Simulation summary

| Compound | Space group | Case | Method | Remark | Result | observed |
|---|---|---|---|---|---|---|
| delafossite YCuO2 | R-3m | silver replacing copper, 1 of 7 replaced | r2SCAN | - | length of lattice vector a 3.526 Å; unit-cell parameter c 17.21 Å; mean distance between the dopant and its 2 nearest neighbours 2.042 Å; relative variation of the volume per atom 0.865 % | - |
| ilmenite-type ZnSnO3 | R-3 | gold replacing zinc, 1 of 8 replaced | r2SCAN | - | length of lattice vector a 5.384 Å; unit-cell parameter c 14.25 Å; mean distance between the dopant and its 6 nearest neighbours 2.309 Å; relative variation of the volume per atom 2.579 % | - |
| NiAs-type SnCu | P63/mmc | Rh substituting for Sn, 1 in 16 | r2SCAN | - | length of lattice vector a 4.109 Å; unit-cell parameter c 5.008 Å; mean distance between the dopant and its 6 nearest neighbours 2.631 Å; relative variation of the volume per atom -1.754 % | - |
| Li2In2STe3 | C2 | - | r2SCAN | - | length of lattice vector a 13.63 Å; b 6.373 Å; unit-cell parameter c 6.237 Å | - |
| tetragonal In1 Pt2 U2 | P4/mbm | cadmium replacing indium, dopant: Cd, 16.7% | PBEsol | not the ground state | length of lattice vector a 7.693 Å; unit-cell parameter c 3.569 Å; mean distance between the dopant and its 14 nearest neighbours 3.288 Å; relative variation of the volume per atom -0.102 % | - |
| trigonal Cd3 Hg3 S4 Te2 | P3m1 | bismuth replacing tellurium (site 1 of 2), 1 of 6 replaced | r2SCAN | - | length of lattice vector a 4.306 Å; unit-cell parameter c 21.48 Å; mean distance between the dopant and its 4 nearest neighbours 2.809 Å; relative variation of the volume per atom 0.104 % | - |
| hexagonal Ca6 Ni1 Sb2 | P-62m | arsenic replacing antimony, 1 of 12 replaced | r2SCAN | - | length of lattice vector a 8.269 Å; unit-cell parameter c 4.464 Å; mean distance between the dopant and its 9 nearest neighbours 3.226 Å; relative variation of the volume per atom -0.848 % | - |
| monoclinic Nb1 O5 Ta1 | C2 | nitrogen replacing oxygen (site 2 of 6), dopant: N, 10% | r2SCAN | - | length of lattice vector a 12.96 Å; b 4.888 Å; unit-cell parameter c 5.567 Å; mean distance between the dopant and its 2 nearest neighbours 1.984 Å; relative variation of the volume per atom 1.539 % | - |
| tetragonal Mg1 Pd9 Ta2 | P4/mmm | molybdenum replacing tantalum, 1 of 8 replaced | r2SCAN | - | length of lattice vector a 3.932 Å; unit-cell parameter c 11.80 Å; mean distance between the dopant and its 12 nearest neighbours 2.782 Å; relative variation of the volume per atom 0.015 % | - |
| monoclinic P1 Pt3 Sr1 | C2/m | palladium replacing platinum (12-fold site), 1 of 18 replaced | r2SCAN | - | length of lattice vector a 8.313 Å; b 8.241 Å; unit-cell parameter c 5.394 Å; mean distance between the dopant and its 2 nearest neighbours 2.405 Å; relative variation of the volume per atom 0.209 % | - |
| tetragonal Ag1 Ca4 Mg1 | P4/mmm | - | r2SCAN | - | length of lattice vector a 3.792 Å; unit-cell parameter c 13.76 Å | - |
| cubic Laves phase TaCr2 | - | molybdenum replacing tantalum, 1 of 8 replaced | r2SCAN | - | length of lattice vector a 6.878 Å; mean distance between the dopant and its 16 nearest neighbours 2.879 Å; relative variation of the volume per atom -0.653 % | - |
| hexagonal Au2 Bi3 | P63/mmc | - | r2SCAN | - | length of lattice vector a 4.844 Å; unit-cell parameter c 13.52 Å; density 12.34 g/cc; mean NN distance 2.939 Å; minimum interatomic distance 2.831 Å | - |
| TaIrSi | F-43m | Al substituting for Si, 1 in 16 | r2SCAN | - | length of lattice vector a 5.923 Å; mean distance between the dopant and its 4 nearest neighbours 2.597 Å; relative variation of the volume per atom 0.300 % | - |
| cubic Cr3 Si1 | Pm-3n | - | r2SCAN | - | length of lattice vector a 4.480 Å | a = 4.555 Å (A15) |
| orthorhombic O5 Ta1 V1 | Pnma | chromium replacing vanadium, 1 of 4 replaced | r2SCAN | - | length of lattice vector a 11.86 Å; b 5.567 Å; unit-cell parameter c 6.955 Å; mean distance between the dopant and its 4 nearest neighbours 1.686 Å; relative variation of the volume per atom -0.284 % | - |
| monoclinic Al4 Ca1 Pt1 | P21/m | indium replacing aluminum (4-fold site), 1 of 16 replaced | r2SCAN | - | length of lattice vector a 4.217 Å; b 6.867 Å; unit-cell parameter c 8.173 Å; mean distance between the dopant and its 4 nearest neighbours 2.740 Å; relative variation of the volume per atom 1.795 % | - |
| Au3Ag12Cu | P4/mmm | Pd substituting for Ag (site 1 of 5), 1 in 24 | r2SCAN | doubtful: the k-mesh, or the interpolation on it, may be too coarse | length of lattice vector a 4.075 Å; unit-cell parameter c 16.29 Å | - |
| MgZrRhAl | F-43m | - | r2SCAN | - | length of lattice vector a 6.430 Å | - |
| tetragonal Os1 Si3 Th1 | I4mm | germanium replacing silicon (5-fold site), dopant: Ge, 16.7% | r2SCAN | - | length of lattice vector a 4.264 Å; unit-cell parameter c 10.01 Å; mean distance between the dopant and its 5 nearest neighbours 2.646 Å; relative variation of the volume per atom 1.600 % | - |
| monoclinic Ga2 Na2 O2 S1 Se1 | Pm | lead replacing sodium (4-fold site), 1 of 8 replaced | r2SCAN | - | length of lattice vector a 5.688 Å; b 3.725 Å; unit-cell parameter c 7.456 Å; mean distance between the dopant and its 2 nearest neighbours 2.865 Å; relative variation of the volume per atom 3.293 % | - |
| monoclinic Ge2 Lu2 O7 | C2/m | nitrogen replacing oxygen (site 3 of 3), 1 of 21 replaced | HSE06 | - | length of lattice vector a 6.885 Å; b 9.061 Å; unit-cell parameter c 4.958 Å; mean separation between the doped site and its nearest neighbour (NN) 1.811 Å; relative variation of the volume per atom 0.545 % | - |
| trigonal As5 Ga4 In2 P1 | P3m1 | lead replacing indium (next to 1 As and 3 P), 1 of 8 replaced | r2SCAN | - | length of lattice vector a 4.087 Å; unit-cell parameter c 20.29 Å; mean distance between the dopant and its 4 nearest neighbours 2.685 Å; relative variation of the volume per atom 1.123 % | - |
| triclinic Cd3 Hg3 S4 Se2 | P1 | - | HSE06 | - | length of lattice vector a 7.329 Å; b 7.351 Å; unit-cell parameter c 7.352 Å; density 6.293 g/cc; mean NN distance 2.576 Å; mean separation ⟨d⟩ between mercury and its 4 closest neighbors 2.603 Å | - |